compound & symmetry & case & method & remark & hole effective mass mh* harmonically averaged over directions [m₀] \\
\hline
NaH & Fm-3m & +2.4% uniaxial strain along [001], other dimensions held & DFT (LDA) & doubtful & 1.354 \\
Ga5P2As3 & Imm2 & - & WC & - & 0.131 \\
PbGe2Te3 & Immm, #71 & - & vdW-DF-cx & doubtful & 0.061 \\
GeSi2N4 & Pm & - & DFT-PBE & - & 1.178 \\
ordered SnPtS3.5Se0.5 & Cm, #8 & - & DFT-PBE & - & 0.754 \\
ordered Hf0.5Zr0.25Ti0.25O2 & R3m, #160 & - & DFT-r2SCAN & - & 0.745 \\
Li2Si2O5 & Ccc2, #37 & ε_biax = +1% in the (001) plane & GLLB-SC & doubtful & 5.313 \\
Mg2ZrTiO6 & Pmm2 & - & DFT (LDA) & doubtful & 1.369 \\
VNb2TaO10 & Pm, #6 & - & GLLB-SC & - & 2.816 \\
HfSrO3 & Imma, #74 & ε_biax = +1.5% in the (001) plane & DFT-PBE & doubtful & 2.187 \\
Ba2PbO4 & Pbam & on the lattice of Sr2PbO4 & r2SCAN+D3(BJ) & - & 1.343 \\
ZrO2 & P21/c, #14 & constrained to the TiO2 lattice & SCAN & doubtful & 1.130 \\